{"compound": "non-crystalline In-Zn oxide of metal composition In:Zn = 1:2", "system": "O atom (bonded to 1 In and 3 Zn; 2.95 Å from the defect) at interstitial H (charge +1; as a hydroxyl; nearest metals Zn at 2.2 Å, Zn at 2.5 Å, In at 2.6 Å, In at 2.6 Å and In at 2.8 Å)", "method": "r2SCAN", "remark": "such values missed their lab check; a learned potential made the glass", "C_Q (e²qQ/h) of ¹⁷O [MHz]": 2.29, "quadrupolar asymmetry": 0.56}
{"compound": "second intermediate in the aqueous cleavage of the Si-N bond of Si(NH2)2(OH)-N(SiH3)2 (a cluster model of silicon nitride) by HF with HCl", "system": "3 further explicit waters, etchant at 1 mol/L, its parts already together, associative path; at this point: adduct", "method": "B3LYP-D4/C-PCM", "Si–N distance to the leaving group [angstrom]": 1.741, "silicon–fluorine distance in the new bond [angstrom]": 1.647, "entering group–reaction centre–leaving group bond angle [degrees]": 113}
{"compound": "titanium(III) nitride", "space_group": "Fm-3m", "system": "free-standing 1.6 nm diameter [100] nanowire, modeled as a periodic Ti45N45 cell of 90 atoms", "method": "r2SCAN", "N(EF) [states/(eV atom)]": 0.479}
{"compound": "solid Ga2(C11H23NO3)2(Me)2 (C11H23NO3 has SMILES COCCN(CC(C)(C)[O-])CC(C)(C)[O-])", "system": "molecular crystal, space group P-1, 1 formula unit per primitive cell, hypothetical packing copied from the Al analogue", "method": "r2SCAN+rVV10//rev-vdW-DF2", "remark": "the same calculation in rev-vdW-DF2 missed its lab check on differences between like compounds; melting and decomposition are ignored", "log10 vapour pressure (Pa) at 25 °C": -12.0, "log10 vapour pressure (Pa) at 175 °C": -1.9, "log10 vapour pressure (Pa) at 225 °C": 0.2, "log10 vapour pressure (Pa) at 275 °C": 1.9, "temperature at which the vapour pressure of the solid reaches 1 Torr [K]": 555}
{"compound": "CH2CCHC adsorbed on Ir(111) with an C precoverage of 3.9 nm⁻²", "system": "lateral cell area: 1.03 nm²", "method": "RPBE//rev-vdW-DF2", "remark": "the same calculation in rev-vdW-DF2 missed its lab check on clean surfaces; the search may have missed a lower arrangement of the layer", "E_form using CH4 gas and H2 gas as references [eV]": 5.96, "adsorption energy relative to that on the clean surface (positive = destabilized) [eV]": 0.91}
{"compound": "monoclinic ZrO2", "space_group": "P21/c", "system": "N on O's site next to Y on Zr's site, charge +3, spin 1/2, on the O site with 3 Zr at a mean 2.09 Å, about C1 symmetry, nucleus: O with 1 N at 1.36 Å and 3 Zr at 2.26 to 2.41 Å, 1.36 Å from the atom with the most spin", "method": "PBEsol on HSE06 geometries", "isotropic hyperfine parameter a for ¹⁷O [MHz]": -5.90, "A_dip(¹⁷O) (A∥ = A_iso + 2A_dip) [MHz]": -22.1, "eQV_zz/h at the ¹⁷O nucleus [MHz]": -11.3, "Voronoi atomic spin population ρ [electrons]": 0.125}
{"compound": "amorphous multicomponent oxide with In, Ga and Zn cations in a mole ratio of 10:1:1", "system": "metal with a share of the trapped electrons at an O vacancy (charge 0)", "method": "HSE06 on r2SCAN geometries", "remark": "such values missed their lab check; a learned potential made the glass; some sites may ionize in a larger cell; some sites aren't minima in HSE06; some sites include a lasting rearrangement of the glass", "magnitude of the ⁷¹Ga quadrupole coupling constant C_Q, averaged over 7 sites where the metal is Ga [MHz]": 14.7, "minimum magnitude of C_Q(⁷¹Ga) over 7 such Ga sites [MHz]": 8.7, "maximum magnitude of C_Q(⁷¹Ga) over 7 such Ga sites [MHz]": 19.3, "standard deviation (1σ) of the magnitude of the ⁷¹Ga quadrupolar coupling constant C_Q over 7 sites where that atom is Ga [MHz]": 4.1}
{"compound": "cassiterite (tin(IV) oxide)", "system": "Zn-vacancy pair (Zn_Sn–V_O), lowest-energy configuration for each charge state", "method": "HSEsol", "remark": "not checked against measurements", "lowest principal elastic dipole moment at charge +2 and EF = Ev (positive sign: defect expands the lattice) [eV]": -8.5, "intermediate principal value of the elastic dipole tensor (positive = expansive) for charge state +2, Fermi level at the VBM [eV]": 9.6, "highest elastic dipole principal value for the defect with charge +2, Fermi level at the top of the valence band (expansion positive) [eV]": 10.7}
{"compound": "third TS for oxidizing the Si-Sn bond of the SiH2(OH)-SnH3 model of SiGeSn with H2O2 in aqueous solution", "system": "3 further explicit waters, etchant at 1 mol/L, multistep oxidation; at this point: Sn-O forms, Si-Sn breaks, O-O breaks and H transfer", "method": "ωB97M-V/SMD//B3LYP-D4", "Wiberg bond index of the Si–Sn bond to the leaving group": 0.72, "q_IAO(central Si) [e]": 0.95, "charge of the departing Sn atom in the intrinsic atomic orbital basis [e]": 0.38}
{"compound": "unfunctionalized hexagonal La2O3(0001)", "system": "reaction La* + CH3COOH(g) → La(CH3COO)* + H* (on O) at a top La atom (originally bonded to 6 O), A = 1.20 nm² per surface cell", "method": "rev-vdW-DF2//r2SCAN+rVV10", "remark": "not checked against measurements", "energy of reaction for ligand uptake [eV]": -1.67}
{"compound": "bare monoclinic HfO2(001)", "system": "etch step *HfBr + HBr(g) → *HfBr-Br + H (on 1 O), where Br is shared with Hf (HBr splitting its H-Br bond; once the site has reacted with 1 HBr), 1.06 nm² cell", "method": "r2SCAN+rVV10", "remark": "not checked against measurements; the surface is metastable, as it has a lower form", "energy of adsorption before the reaction step (negative if bound) [eV]": -0.54, "energy of reaction, separated reactants to product [eV]": -1.23}
{"compound": "the reaction ScCp3* → Sc(cyclo[CCHCHCHCH])Cp2* + H* on Al/Sc-terminated Al3Sc(111) precovered with 10.3 Sc per nm²", "system": "2.03 nm² cell", "method": "harmonic transition-state theory on rev-vdW-DF2", "remark": "this method missed its lab check on clean surfaces' barriers; the barrier may be far too high, as the top wasn't joined to the reactant; no saddle, as the path falls straight to the products; may be too fast, as any rise to the separated fragments isn't counted; further bonds break past the saddle", "log10 of the reactive uptake coefficient per gas-surface collision at T = 300 °C": 0.0}
{"compound": "β-trisilicon tetranitride", "space_group": "P63/m", "system": "Os substitutional on Si (Os_Si), charge +2, spin 1, about Cs symmetry, nucleus: Os with 4 N at 1.81 to 1.89 Å, part of the defect and with the most spin", "method": "PBEsol on HSE06 geometries", "remark": "the ground state is unsure", "Voronoi atomic spin population ρ [electrons]": 0.920}
{"compound": "the gas-phase dissociative ionization e⁻ + Nb(iPr)Cl4 → NbCl4 + iPr⁺ + 2 e⁻", "method": "PBE0-D3(BJ)//ωB97X-D3(BJ)", "remark": "not checked against measurements", "thermochemical threshold Eth(0 K) [eV]": 8.73}
{"compound": "MgZn3Se4", "space_group": "P-43m", "system": "C on Zn's site, an ordered alloy", "method": "DD-RSH-CAM", "double donor level (1+/2+) above Ev [eV]": 1.32, "double donor level (1+/2+) below Ec [eV]": 2.05, "transition level (3-/1-) above Ev [eV]": 3.07, "transition level (3-/1-) below Ec [eV]": 0.30}
{"compound": "solid Mg(C2H12B2N)2(thf) (C2H12B2N has SMILES [BH3-][N+]([BH3-])(C)C)", "system": "molecular crystal, s.g. Cc, 2 formula units per primitive cell", "method": "PBE0-D4//rev-vdW-DF2", "remark": "the same calculation in rev-vdW-DF2 missed its lab check on differences between like compounds; melting and decomposition are ignored; this method overstates metal-organics' vapor pressures, on average over tenfold", "log10 vapour pressure (Pa) at 25 °C": -0.4, "log10 vapour pressure (Pa) at 100 °C": 3.0, "log10 vapour pressure (Pa) at 150 °C": 4.7, "log10 vapour pressure (Pa) at 200 °C": 5.9, "temperature at which the vapour pressure of the solid reaches 1 Torr [K]": 350}
{"compound": "clean InAs(110)", "system": "In atom (in C2H6In; bonded to 2 C, and to As of the surface) of the adsorbed product of the step InMe3 → InMe2* + Me*, 0.64 nm⁻² coverage", "method": "r2SCAN ΔSCF on r2SCAN+rVV10 geometries", "remark": "its lab check passed, but had no case like this; its calibration, in a metal, may not carry over; the product may have lower forms", "In 3d5/2 core-level binding energy (CLBE, from the surface's pre-adsorption vacuum level, aligned to one measured peak) [eV]": 449.63}
{"compound": "cobalt metal", "space_group": "P63/mmc", "system": "F in an interstitial position (F_i), FM, alternative low-energy site, F with 4 Co neighbors, 1.49 Å from the closest perfect-lattice Co position", "method": "RPBE", "remark": "rough, from a coarse k-mesh", "relaxation volume ΔV_rel [Å^3]": 16.3}
{"compound": "amorphous GaF3", "system": "ligand transfer F* + TiCl4 → Cl* + TiFCl3, which hands Cl to a top Ga atom (originally bonded to 5 F), 1.39 nm² cell", "method": "HSE06-D3(BJ)//r2SCAN+rVV10", "remark": "r2SCAN+rVV10 missed its lab check on barriers; a higher saddle may lie on the way; a lower path may exist; one site of one small amorphous model; the barrier may be largely the molecule's release from another site; the saddle may be that of another motion", "transition-state energy vs. reactants at infinite separation [eV]": -1.11, "backward barrier from the adsorbed product state [eV]": 0.10}
{"compound": "solid W(C9H14N2)(CO)5 (C9H14N2 has SMILES C=CCN1[C-]=[N+](CC=C)CC1)", "system": "4 formula units per primitive cell of the P21/c molecular crystal", "method": "PBE0-D4//rev-vdW-DF2", "remark": "the same calculation in rev-vdW-DF2 missed its lab check on differences between like compounds; melting and decomposition are ignored; this method overstates metal-organics' vapor pressures, on average over tenfold", "log10 vapour pressure (Pa) at 25 °C": -1.6, "log10 vapour pressure (Pa) at 75 °C": 1.4, "log10 vapour pressure (Pa) at 125 °C": 3.5, "log10 vapour pressure (Pa) at 175 °C": 5.2, "temperature at which the vapour pressure of the solid reaches 1 Torr [K]": 364}
{"compound": "cobalt monosilicide", "space_group": "P213", "system": "S trapped at a vacancy of Co, S adjacent to 3 Co and 5 Si", "method": "r2SCAN", "d_min(S-Co) [angstrom]": 2.15, "d_min(S-Si) [angstrom]": 2.23, "d(S–V_Co) with the vacancy at the nearest ideal Co site [angstrom]": 0.69}
{"compound": "gaseous Rh(PF3)3", "system": "name: tris(trifluorophosphine)rhodium", "method": "G0W0@ωB97X-D3(BJ)//ωB97X-D3(BJ)", "remark": "not checked against measurements", "IE of occupied level 7, numbered from the top with degenerate levels merged [eV]": 10.9, "IE of occupied level 8, numbered from the top with degenerate levels merged [eV]": 13.0, "IE of occupied level 9, numbered from the top with degenerate levels merged [eV]": 13.2, "IE of occupied level 10, numbered from the top with degenerate levels merged [eV]": 13.6, "IE of occupied level 11, numbered from the top with degenerate levels merged [eV]": 14.3, "IE of occupied level 12, numbered from the top with degenerate levels merged [eV]": 16.0}
{"compound": "a Ga vacancy near the interface of Si3N4 on the polar faces of Al0.25Ga0.75N", "system": "0.7 Å into the Al0.25Ga0.75N from interface 1, the metal face, (0001), of Al0.25Ga0.75N against Si3N4, at a site bonded to 4 N", "method": "HSE06", "remark": "one site in one model; a metastable level; includes a wider rearrangement of the stack; this method missed its lab check", "energy of the +2/+1 transition level relative to the valence-band edge of Al0.25Ga0.75N [eV]": 0.73, "(+2/+1) charge transition level below the CBM of Al0.25Ga0.75N [eV]": 2.99, "(+2/+1) charge transition level above the a-Si3N4 VBM [eV]": -0.01, "(+2/+1) charge transition level below the CBM of amorphous Si3N4 [eV]": 4.45, "energy of the +1/0 transition level relative to the valence-band edge of Al0.25Ga0.75N [eV]": 2.72, "(+1/0) charge transition level below the CBM of Al0.25Ga0.75N [eV]": 1.00}
{"compound": "non-crystalline HfSiO4", "system": "reaction Hf-O + HBr → Hf-Br + H-O of one molecule with one Hf-O bond, one 2.01 Å bond chosen for a low-energy saddle point, first coordination shell 6 O around the attacked Hf and 1 Si + 1 Hf around the leaving O, whose bond angle is 103°", "method": "r2SCAN+rVV10", "remark": "a learned potential made the glass; other bonds change too; the molecule falls apart with no barrier; the attacked bond doesn't fully break", "ZPE-corrected minus uncorrected reaction energy (both measured from the free gas and the empty glass) [eV]": 0.15}
{"compound": "amorphous In-Ga oxide (In:Ga = 1:5)", "system": "O atom (neighbours Ga at 1.84 Å (which has 4 O), Ga at 1.90 Å (5 O), In at 2.15 Å (5 O)), defect-free, quenched sample 8, 1 eV broadening, energy scale calibrated to ZnO's measured peak", "method": "r2SCAN with half a core hole", "remark": "such values missed their lab check; a learned potential made the glass", "O K-edge absorption threshold (taken at a cross-section of 0.25 Mb) [eV]": 532.05, "intensity-weighted mean energy of the O K-edge absorption (528–548 eV) [eV]": 539.50, "photon energy of the 1st of 4 absorption maxima at the oxygen K edge [eV]": 534.6, "hν at the 2nd of 4 O K-edge absorption maxima [eV]": 537.0, "O K-edge XANES peak position (peak 3 of 4) [eV]": 541.4, "energy of the 4th of 4 peaks in the oxygen K-edge X-ray absorption spectrum [eV]": 544.1}
{"compound": "non-crystalline Ga-Zn oxide of metal composition Ga:Zn = 1:1", "system": "Ga atom (bonded to 4 O; 3.39 Å from the defect) at an O vacancy (charge 0; the missing O was bonded to 2 Ga and 1 Zn; nearest metals Ga at 1.4 Å, Zn at 1.9 Å, Ga at 2.0 Å, Ga at 3.3 Å and Ga at 3.4 Å)", "method": "HSE06 on r2SCAN geometries", "remark": "such values missed their lab check; a learned potential made the glass", "⁷¹Ga quadrupolar coupling constant C_Q [MHz]": -12.6}
{"compound": "substitutional Ni on the Ta site in amorphous Ni50Ta50", "system": "averaged over the different sites", "method": "PBEsol on r2SCAN geometries", "remark": "not checked against measurements; a learned potential made the glass; only 2 sites gave a value", "E_sub (vs. bulk Ni and bulk Ta) [eV]": -0.34}
{"compound": "lithium and scandium co-doped zinc blende ZnO, 8.33 at.% Li and 8.33 at.% Sc on the cation sublattice", "system": "zero stress, one Zn40Li4Sc4O48 special quasirandom structure (SQS)", "method": "PBEsol", "remark": "not checked against measurements", "lattice constant a [angstrom]": 4.556}
{"compound": "clean Cu2O(111)", "system": "reaction CuCl(PMe3)2* + H* (on O) → Cu vacancy holding 1 H + CuCl(PMe3)2(g) at a top Cu atom (originally bonded to 1 O), A = 1.24 nm² per surface cell", "method": "RPBE//r2SCAN+rVV10", "remark": "not checked against measurements; a state may be metastable; its electronic state is in doubt", "desorption energy of the volatile etch product [eV]": 0.58}
{"compound": "Cl-covered Si0.5Ge0.5(100)(2×1) (two Cl per dimer, one on each atom)", "system": "one impact of a neutral 35 eV Ar atom, incidence normal to the surface, impact site 0.1 Å from the uppermost Si atom, passing 0.64 Å from Cl sitting 1.9 Å above the top and 0.10 Å from Si sitting at the top, target at 0 K, depths relative to the host's topmost atom, positive down", "method": "r2SCAN molecular dynamics", "remark": "one trajectory, not a mean", "projectile kinetic energy Ek at time 35 fs [eV]": 7.73, "projectile kinetic energy Ek at time 45.8 fs [eV]": 4.90, "projectile kinetic energy Ek at time 113.7 fs [eV]": 1.05, "projectile kinetic energy Ek at time 233.3 fs [eV]": 0.72, "projectile kinetic energy Ek at time 329.3 fs [eV]": 1.19, "projectile kinetic energy Ek at time 395.3 fs [eV]": 1.76}
{"compound": "ordinary N atom close to the interface between Si4O5N2 and the underlying Si(001)", "system": "0.1 Å into the amorphous Si4O5N2 from interface 2, total charge +1, reaction: H in a bond of the channel → H on the interface's N", "method": "r2SCAN + harmonic transition-state theory", "remark": "one path at one site in one model; only H's modes are counted; no tunnelling; not checked against measurements", "kinetic isotope effect on the reverse rate constant, kH/kD, at 125 °C": 4.9, "kinetic isotope effect on the reverse rate constant, kH/kD, at 400 °C": 2.6}
{"compound": "La(iPrCp)3 adsorbed on α-cristobalite SiO2(101) with 4.9 single silanols per nm²", "system": "molecular adsorption, coverage 0.61 nm⁻²", "method": "r2SCAN+rVV10", "deformation energy of the surface [eV]": 0.32}